First-principles data

H loss from cyclo[C(CHCH)CHCHCHCH]* to the surface, giving cyclo[C(CHC)CHCHCHCH]* + H*, on Al/Ru-terminated RuAl(110) by rev-vdW-DF2 (remark: this method missed its lab check) -> ETS − EIS, with the adsorbed reactant as initial state 0.59 eV
reaction Ru(CH2CHCHCH2)(PhEt)* → Ru(CH2CHCHCH)(PhEt)* + H* on Ru(0001) precovered with 3.8 NH per nm², 1.59 nm² cell, PhEt: ethylbenzene by rev-vdW-DF2 (remark: this method missed its lab check on clean surfaces' barriers; a bond is so stretched that an adsorbate may be little more than its pieces) -> ETS − EIS, with the adsorbed reactant as initial state 0.56 eV